* B6GdV2 (space group Immm, orthorhombic): DFT (PBE) largest atomic moment 6.89 μB, magnetisation 0.89 T, size of the spin polarisation at Fermi level 25 %, lead of parallel spins over the best other order 3 meV per magnetic atom
* Mn2PSe (space group C2, monoclinic): r²SCAN+rVV10 largest atomic moment 3.89 μB, magnetisation 0.00 T, size of the spin polarisation at Fermi level 0.0 %, lead of parallel spins over the best other order -24 meV per magnetic atom
* MnSe4Tl2 (space group I-4c2, tetragonal): DFT (r2SCAN) largest atomic moment 4.22 μB, magnetisation 0.00 T, lead of parallel spins over the best other order -35 meV per magnetic atom
* Ba2CeNbO6 (space group C2/m, monoclinic): r²SCAN+U (remark: the magnetic order is undecided) largest atomic moment 0.93 μB, magnetisation 0.07 T, lead of parallel spins over the best other order 0.0 meV per magnetic atom